Calculated properties

CoThI6 [P-31c, #163] | r2SCAN+U+rVV10 | atomic volume 40.3 Å³/atom